Computed values

monoclinic Bi₂K₃NdSe₆ [C2/m] by r²SCAN+rVV10 => electron density-of-states effective mass 0.93 m0, NC (300 K) 2.2e+19 cm⁻³, spacing of the two lowest CBs 0.74 eV, hole effective mass mp* 1.0 m0, m*_DOS,h 5.5 m0, NV (300 K) 3.3e+20 cm⁻³
triclinic C₂₄H₃₄N₂O₂Si₂ [P1̄] by r²SCAN+rVV10 => electron density-of-states effective mass 4.3 m0, NC (300 K) 2.3e+20 cm⁻³, spacing of the two lowest CBs 0.20 eV, hole effective mass mp* 42 m0, m*_DOS,h 12 m0, NV (300 K) 1.1e+21 cm⁻³
tetragonal BiCu₂F₈K [I422] by r2SCAN => electron density-of-states effective mass 12 m0, NC (300 K) 1.1e+21 cm⁻³, energy difference from the first conduction band to the next with the same spin 0.00 eV, hole effective mass mp* 8.9 m0, m*_DOS,h 10 m0, NV (300 K) 8.5e+20 cm⁻³
monoclinic B₂CdF₈ [C2/c] by r2SCAN => electron density-of-states effective mass 0.84 m0, NC (300 K) 1.9e+19 cm⁻³, spacing of the two lowest CBs 0.87 eV, hole effective mass mp* 20 m0, m*_DOS,h 23 m0, NV (300 K) 2.7e+21 cm⁻³
monoclinic Ca₄Nb₂O₉ [P2₁/c] by r2SCAN => electron density-of-states effective mass 1.6 m0, NC (300 K) 5e+19 cm⁻³, spacing of the two lowest CBs 0.01 eV, hole effective mass mp* 9.0 m0, m*_DOS,h 12 m0, NV (300 K) 1e+21 cm⁻³
SrGa2Si2O8 [P21/c] by r2SCAN => electron density-of-states effective mass 0.46 m0, NC (300 K) 7.8e+18 cm⁻³, spacing of the two lowest CBs 1.66 eV, hole effective mass mp* 11 m0, m*_DOS,h 13 m0, NV (300 K) 1.2e+21 cm⁻³
monoclinic AgHgS₂Tl [C2/m] by r²SCAN+rVV10 => electron density-of-states effective mass 0.34 m0, NC (300 K) 4.9e+18 cm⁻³, spacing of the two lowest CBs 0.51 eV, hole effective mass mp* 0.56 m0, m*_DOS,h 1.1 m0, NV (300 K) 3.1e+19 cm⁻³
hexagonal CsPb(CO₃)F (cesium lead fluorocarbonate) [P6̄m2] by r2SCAN => electron density-of-states effective mass 0.84 m0, NC (300 K) 1.9e+19 cm⁻³, spacing of the two lowest CBs 1.76 eV, hole effective mass mp* 0.85 m0, m*_DOS,h 1.5 m0, NV (300 K) 4.4e+19 cm⁻³
monoclinic Ba₂Mg₂P₃ [C2/m] by r²SCAN+rVV10 => electron density-of-states effective mass 1.4 m0, NC (300 K) 4.2e+19 cm⁻³, spacing of the two lowest CBs 0.29 eV, hole effective mass mp* 0.89 m0, m*_DOS,h 1.4 m0, NV (300 K) 4.3e+19 cm⁻³
monoclinic Cm(OH)₂F [P2₁/m] by r2SCAN => electron density-of-states effective mass 0.54 m0, NC (300 K) 1e+19 cm⁻³, energy difference from the first conduction band to the next with the same spin 0.65 eV, hole effective mass mp* 12 m0, m*_DOS,h 12 m0, NV (300 K) 1e+21 cm⁻³
tetragonal Sb₂Zn [P4₃2₁2] by r²SCAN+rVV10 => electron density-of-states effective mass 1.6 m0, NC (300 K) 4.9e+19 cm⁻³, spacing of the two lowest CBs 0.00 eV, hole effective mass mp* 0.64 m0, m*_DOS,h 1.4 m0, NV (300 K) 4.3e+19 cm⁻³
monoclinic O₄SbTm [P2₁/c] by r2SCAN => electron density-of-states effective mass 0.48 m0, NC (300 K) 8.5e+18 cm⁻³, spacing of the two lowest CBs 1.63 eV, hole effective mass mp* 4.9 m0, m*_DOS,h 6.6 m0, NV (300 K) 4.3e+20 cm⁻³
rhombohedral B₂GeMnO₆ [R3̄] by r²SCAN+U => electron density-of-states effective mass 0.90 m0, NC (300 K) 2.1e+19 cm⁻³, energy difference from the first conduction band to the next with the same spin 0.86 eV, hole effective mass mp* 6.7 m0, m*_DOS,h 10 m0, NV (300 K) 8.5e+20 cm⁻³
Ac2NpO6 [Pnnm] by r2SCAN => electron density-of-states effective mass 8.1 m0, NC (300 K) 5.8e+20 cm⁻³, energy difference from the first conduction band to the next with the same spin 0.00 eV, energy offset to the CBM of the other spin channel 0.07 eV, m*_DOS,h 24 m0, NV (300 K) 3e+21 cm⁻³
orthorhombic Ca₂GaInSe₅ [Cmc2₁] by r²SCAN+rVV10 => electron density-of-states effective mass 0.50 m0, NC (300 K) 9e+18 cm⁻³, spacing of the two lowest CBs 0.29 eV, hole effective mass mp* 1.3 m0, m*_DOS,h 2.4 m0, NV (300 K) 9.5e+19 cm⁻³
triclinic C₁₄H₁₂Cl₂N₂O [P1̄] by r²SCAN+rVV10 => electron density-of-states effective mass 4.9 m0, NC (300 K) 2.7e+20 cm⁻³, spacing of the two lowest CBs 0.02 eV, hole effective mass mp* 15 m0, m*_DOS,h 8.4 m0, NV (300 K) 6.1e+20 cm⁻³
SrPbF4 [P4/mmm] by r2SCAN => electron density-of-states effective mass 0.51 m0, NC (300 K) 9.2e+18 cm⁻³, spacing of the two lowest CBs 2.79 eV, hole effective mass mp* 3.5 m0, m*_DOS,h 8.3 m0, NV (300 K) 6e+20 cm⁻³
monoclinic AuCl₂Cs₄H [P2/m] by r²SCAN+rVV10 => electron density-of-states effective mass 0.55 m0, NC (300 K) 1e+19 cm⁻³, spacing of the two lowest CBs 0.33 eV, hole effective mass mp* 15 m0, m*_DOS,h 11 m0, NV (300 K) 8.7e+20 cm⁻³
monoclinic C₄H₆Mn₂O₆ [P2₁/c] by r²SCAN+U+rVV10 => electron density-of-states effective mass 2.7 m0, NC (300 K) 1.1e+20 cm⁻³, energy difference from the first conduction band to the next with the same spin 0.13 eV, hole effective mass mp* 7.2 m0, m*_DOS,h 7.1 m0, NV (300 K) 4.8e+20 cm⁻³
tetragonal Cs₂CuF₄ [I4/mmm] by r2SCAN => electron density-of-states effective mass 11 m0, NC (300 K) 9e+20 cm⁻³, energy difference from the first conduction band to the next with the same spin 1.97 eV, energy offset to the CBM of the other spin channel 1.92 eV, hole effective mass mp* 28 m0, m*_DOS,h 14 m0
monoclinic Cs₂NpPr₂Se₆ [C2/m] by r²SCAN+rVV10 => electron density-of-states effective mass 7.0 m0, NC (300 K) 4.7e+20 cm⁻³, energy difference from the first conduction band to the next with the same spin 0.00 eV, hole effective mass mp* 4.2 m0, m*_DOS,h 5.7 m0, NV (300 K) 3.4e+20 cm⁻³
Na2Rh2ZrO6 [C2/m] by r2SCAN => electron density-of-states effective mass 4.2 m0, NC (300 K) 2.1e+20 cm⁻³, spacing of the two lowest CBs 0.20 eV, hole effective mass mp* 6.7 m0, m*_DOS,h 6.3 m0, NV (300 K) 3.9e+20 cm⁻³
trigonal Br₆CsPbTl [P312] by r²SCAN+rVV10 => electron density-of-states effective mass 1.2 m0, NC (300 K) 3.3e+19 cm⁻³, spacing of the two lowest CBs 2.67 eV, hole effective mass mp* 11 m0, m*_DOS,h 8.6 m0, NV (300 K) 6.4e+20 cm⁻³
tetragonal MnSe₄SiTl₂ [I4̄2m] by r²SCAN+rVV10 => electron density-of-states effective mass 0.34 m0, NC (300 K) 5e+18 cm⁻³, energy difference from the first conduction band to the next with the same spin 1.66 eV, hole effective mass mp* 1.7 m0, m*_DOS,h 4.5 m0, NV (300 K) 2.4e+20 cm⁻³